Simulation summary

## slab model of the antipolar orthorhombic Pbca HfO₂ (210) surface (free-standing, 8 cation layers), top and bottom surfaces each with 3 H₂O added per 73 Å², Miller indices of the 10.0 × 5.2 × 5.0 Å cell
r²SCAN+rVV10 results
remark: not checked against measurements
surface stress f along the 5.04 Å cell axis (f > 0 for tension): -1.38 N/m
surface stress f_⊥ (perpendicular to the 5.04 Å cell edge, positive for tension): 0.56 N/m
absolute shear surface stress along the 5.04 Å lattice vector: 0.00 N/m